Calculated properties

Task: estimate the r²SCAN result for perovskite neodymium scandate.
Answer: effective hole mass parallel to b 1.9 m0, hole eff. mass (a direction) 2.4 m0 and hole effective mass along the c axis 3.1 m0

Task: estimate the r²SCAN result for TaPt₂ [Cmcm].
Answer: theoretical band gap with SOC 0.00 eV

Task: estimate the r²SCAN result for V2W7 [P-3m1].
Answer: width of the energy range where the principal components of Re ε differ in sign 0.00 eV and mean ε2 over 800–2500 nm (interband only, no Drude term) 34

Task: estimate the r²SCAN result for Sr₄Al₆PoO₁₂ [I4̄3m].
Answer: number of 3p electrons per aluminum atom in filled states 0.7, centroid of the occupied Al 3p PDOS (E_VBM = 0) -4.27 eV, number of 6p electrons per polonium atom in filled states 5.3, centroid of the occupied Po 6p PDOS (E_VBM = 0) -0.12 eV, number of 2p electrons per oxygen atom in filled states 5.3 and centroid of the occupied O 2p PDOS (E_VBM = 0) -3.36 eV

Q: What does r²SCAN give for Rb3YTa2O8 [P-3m1]?
A: The r²SCAN bandgap excluding SOC is 5.00 eV.

Q: What does r2SCAN+rVV10 give for Cs₂AgI [Cmcm]?
A: The plasma frequency is 0.48 eV, the root mean square (RMS) electron velocity on the Fermi surface is 2.02 ×10⁵ m/s, the λ × ρ0 is 487 ×10⁻¹⁶ Ω m², the lowest Drude plasma frequency is 0.12 eV, the ħω_p (max) is 0.61 eV and the product of bulk resistivity and mean free path (ρ0λ) along the optimal axis is 310 ×10⁻¹⁶ Ω m².

Q: What does r²SCAN give for LaRh₂Ge₂ [I4/mmm]?
A: The lanthanum 5d density of states at the Fermi energy per eV per lanthanum atom is 0.68, the lanthanum 4f density of states at the Fermi energy per eV per lanthanum atom is 0.083, the rhodium 4d density of states at the Fermi energy per eV per rhodium atom is 0.47, the germanium 4s density of states at the Fermi energy per eV per germanium atom is 0.028 and the germanium 4p density of states at the Fermi energy per eV per germanium atom is 0.25.

Q: What does r²SCAN give for Mg₃Ru₃Ga₂B [P6̄2m]?
A: The ⟨V_Bader⟩(Mg) is 5.1 Å^3, the ⟨V_Bader⟩(Ru) is 20.7 Å^3, the ⟨V_Bader⟩(Ga) is 19.1 Å^3 and the ⟨V_Bader⟩(B) is 9.2 Å^3.

Q: What does r2SCAN+rVV10 shifted to the HSE06 gap give for Li₂PtBr₆ [P3̄1m]?
A: The refractive index n (λ → ∞) is 2.18, the electronic contribution to the dielectric constant is 4.75, the refractive index at 589 nm is 2.35, the birefringence in the long-wavelength limit is 0.082, the birefringence Δn at 589 nm is 0.126 and the Abbe value is 7.0.

Task: estimate the r²SCAN result for AgAuSe₂ [C2/m].
Answer: enthalpy of formation -0.14 eV/atom

Task: estimate the r²SCAN result for LaAgCdAs₂ [P3m1].
Answer: number of 5d electrons per lanthanum atom in filled states 2.0, number of 4f electrons per lanthanum atom in filled states 0.2, centroid of the occupied La 4f PDOS (E_VBM = 0) -1.52 eV, number of 4d electrons per silver atom in filled states 9.8, centroid of the occupied Ag 4d PDOS (E_VBM = 0) -4.52 eV and number of 4d electrons per cadmium atom in filled states 10

Task: estimate the r2SCAN+rVV10 result for C₂₀H₁₄BN [P2₁].
Answer: number of 2p electrons per nitrogen atom in filled states 3.6 and centroid of the occupied N 2p PDOS (E_VBM = 0) -6.51 eV

Task: estimate the r2SCAN+rVV10 shifted to the HSE06 gap result for C₁₈H₁₇N₃ [P1̄].
Answer: refractive index n at 47° from [010] (λ = 589 nm) 1.58, refractive index at 589 nm for light polarized at 38° to a 1.91 and refractive index n at 44° from [010] (λ = 589 nm) 3.92

Q: What does r²SCAN give for Hf₂Ni₂Ga [Cmmm]?
A: The nearest-neighbour bond length d(Ni–Ga) is 2.43 Å and the nearest-neighbour bond length d(Hf–Ni) is 2.62 Å.

Q: What does HSE give for Ba2LaMoO6 [C2/m]?
A: The theoretical band gap is 1.39 eV.

Task: estimate the r²SCAN result for Y₃Rh₅Si₂ [P4/mbm].
Answer: nearest-neighbour bond length d(Rh–Si) 2.39 Å, nearest-neighbour bond length d(Y–Si) 2.87 Å and nearest-neighbour bond length d(Y–Rh) 2.93 Å